Formula, Space group, Theory, Result
Lu2GeTe, R-3m, PBEsol, "square-wire resistivity ρ (w = 8 nm, T = 300 K) 79.8 μΩ-cm"
In2Sr, "P63/mmc, no. 194", PBEsol, "square-wire resistivity ρ (w = 8 nm, T = 300 K) 76.3 μΩ-cm"
Pd2Ca2H, "P4/mmm, no. 123", PBEsol, "square-wire resistivity ρ (w = 8 nm, T = 300 K) 15.4 μΩ-cm"
BiSc, "P63/mmc, no. 194", PBEsol, "square-wire resistivity ρ (w = 8 nm, T = 300 K) 53.3 μΩ-cm"
antiperovskite Pt3SrP, -, PBEsol, "square-wire resistivity ρ (w = 8 nm, T = 300 K) 80.2 μΩ-cm"
BaAuTl3, I4mm, PBEsol, "square-wire resistivity ρ (w = 8 nm, T = 300 K) 46.3 μΩ-cm"
Sc3Ru3SiAs2, P-62m, PBEsol, "square-wire resistivity ρ (w = 8 nm, T = 300 K) 9.1 μΩ-cm"
Hf2BBi, "R-3m, no. 166", PBEsol, "square-wire resistivity ρ (w = 8 nm, T = 300 K) 35.1 μΩ-cm"
AlBeTh2Si2, "Imm2, no. 44", PBEsol, "square-wire resistivity ρ (w = 8 nm, T = 300 K) 31.9 μΩ-cm"
CaN2, "I4/mmm, no. 139", PBEsol, "square-wire resistivity ρ (w = 8 nm, T = 300 K) 14.2 μΩ-cm; phonon-limited resistivity–density product at 300 K 44.8 μΩ cm g/cm³"
LaSiH, "Cmcm, no. 63", PBEsol, "square-wire resistivity ρ (w = 8 nm, T = 300 K) 34.1 μΩ-cm"
Al2LuGeSi, "P3m1, no. 156", PBEsol, "square-wire resistivity ρ (w = 8 nm, T = 300 K) 17.9 μΩ-cm"
Pt2YNaAs2, "P63/mmc, no. 194", PBEsol, "square-wire resistivity ρ (w = 8 nm, T = 300 K) 49.2 μΩ-cm"
RuLaBH, "P4/nmm, no. 129", PBEsol, "square-wire resistivity ρ (w = 8 nm, T = 300 K) 120.0 μΩ-cm"
GaPtTh, "P-62m, no. 189", PBEsol, "square-wire resistivity ρ (w = 8 nm, T = 300 K) 51.7 μΩ-cm"
ThGeS, "I4/mmm, no. 139", PBEsol, "square-wire resistivity ρ (w = 8 nm, T = 300 K) 31.5 μΩ-cm"
Al2YC2, "P-3m1, no. 164", PBEsol, "square-wire resistivity ρ (w = 8 nm, T = 300 K) 17.7 μΩ-cm; phonon-limited resistivity–density product at 300 K 52.5 μΩ cm g/cm³"
CsRuHgAs, P4/nmm, PBEsol, "square-wire resistivity ρ (w = 8 nm, T = 300 K) 40.2 μΩ-cm"
SrSnP, P4/nmm, PBEsol, "square-wire resistivity ρ (w = 8 nm, T = 300 K) 52.0 μΩ-cm"
tetragonal GeP, -, PBEsol, "square-wire resistivity ρ (w = 8 nm, T = 300 K) 14.5 μΩ-cm"
LaAlGeH, P4/nmm, PBEsol, "square-wire resistivity ρ (w = 8 nm, T = 300 K) 43.0 μΩ-cm"
Rb2Au2Cd, Immm, PBEsol, "square-wire resistivity ρ (w = 8 nm, T = 300 K) 19.5 μΩ-cm"
L10 ZnPt, "P4/mmm, no. 123", PBEsol, "square-wire resistivity ρ (w = 8 nm, T = 300 K) 12.3 μΩ-cm"
LiLaSbAs, P4/nmm, PBEsol, "square-wire resistivity ρ (w = 8 nm, T = 300 K) 51.2 μΩ-cm"
fluorite-type PtSn2, Fm-3m, PBEsol, "square-wire resistivity ρ (w = 8 nm, T = 300 K) 22.3 μΩ-cm"
Pt2CuIn, P4/mmm, PBEsol, "square-wire resistivity ρ (w = 8 nm, T = 300 K) 18.4 μΩ-cm"
BaAu2H2, P-6m2, PBEsol, "square-wire resistivity ρ (w = 8 nm, T = 300 K) 49.3 μΩ-cm"
Zr3HfSb2, "P-4m2, no. 115", PBEsol, "square-wire resistivity ρ (w = 8 nm, T = 300 K) 39.2 μΩ-cm"
Cu2Ca2I, "R-3m, no. 166", PBEsol, "square-wire resistivity ρ (w = 8 nm, T = 300 K) 26.9 μΩ-cm"
Nb2CN, P-6m2, PBEsol, "square-wire resistivity ρ (w = 8 nm, T = 300 K) 22.9 μΩ-cm"
Zr2Tc, I4/mmm, PBEsol, "square-wire resistivity ρ (w = 8 nm, T = 300 K) 43.7 μΩ-cm"
Ca2CuZn, P63/mmc, PBEsol, "square-wire resistivity ρ (w = 8 nm, T = 300 K) 22.7 μΩ-cm"